First-principles data

| Compound | Symmetry | Method | Bulk modulus K [GPa] |
|---|---|---|---|
| Si6CSn4Ge | P1, triclinic | PET-OMAD-S (machine-learned potential) | 74 |
| CsNaMg2As2 | P4mm, tetragonal | PET-OMat-S (machine-learned potential) | 20 |
| CaMg2Al2Se6 | P1, triclinic | PBEsol | 31 |
| CsCl-type ScCu | - | PBEsol | 98 |